Computed values

Task: estimate the HSE06-D3(BJ)//r2SCAN+rVV10 result for the reaction O-H* + SiH3Cl → O-SiH3* + HCl (first ligand exchange) on α-cristobalite SiO<sub>2</sub>(101) with a single-silanol density of 4.9 nm⁻² (computational cell spanning 1.63 nm^2) (remark: r2SCAN+rVV10 missed its lab check on barriers).
Answer: intrinsic activation energy (adsorbed state to transition state) 0.82 eV, TS energy relative to isolated reactants 0.37 eV, E(TS) − E(adsorbed products) 0.75 eV and effective activation barrier E<sub>eff</sub> (maximum height of any state above any preceding state, desorption included) 0.82 eV

Q: What does HSE06-D3(BJ)//r2SCAN+rVV10 with a ωB97M-V cluster correction give for the etch step (*Si)GeH2(OH) + HF(g) + H2O(g) → *SiH + GeH2F(OH)(g) + H2O(g) (HF breaking the last Ge-Si back bond, with H2O as the proton's relay) on Si(111) surface with each topmost Si atom bonded to one H atom (lateral cell size: 1.15 nm²) (remark: r2SCAN+rVV10 missed its lab check on barriers; a higher saddle may lie on the way; a lower path may exist; the reference surface relaxed to a lower form; the saddle covers only part of the step)?
A: The barrier height ΔE‡ above the adsorbed pre-reaction complex is 1.91 eV, the TS energy relative to isolated reactants is 1.01 eV and the E(TS) − E(adsorbed products) is 1.75 eV.